Simulation summary

Formula, Space group, Method, Volume [Å³/atom]
Tl2Ca(CO3)2, R-3m, optB86b-vdW, 14.8